Calculated properties

Crystal, Symmetry, System, Method, Remark, Result
InBi, P4/nmm, ε_biax = -1.2% in the (100) plane, DFT (LDA), doubtful, density of states within about 0.2 eV of the Fermi level 0.273 states/eV per atom; mean Fermi velocity 6.032 10⁵ m/s
NbCo4Ag5, P4/mmm, -, DFT-PBEsol, -, net magnetic moment 0.69 μB/atom
LiNbRuGe, F-43m, -, PET-OMat-S+D3(BJ) (machine-learned potential), -, lowest optical phonon at the zone centre (negative if imaginary) 201.4 cm⁻¹
Ba3ZrTi2O9, Pmm2, ε_biax = +1% in the (010) plane, DFT-r2SCAN, -, mean electron effective mass 0.83 m_e